Calculated properties

Formula, Functional, Remark, Transition-state energy relative to the separately adsorbed reactants [eV]
step in which adsorbed NH₃ and adsorbed Cl react to give adsorbed NH₂ and adsorbed HCl on Mo(321), rev-vdW-DF2, "this method missed its lab check; the barrier may be too low, as DFT didn't follow the whole path", 2.23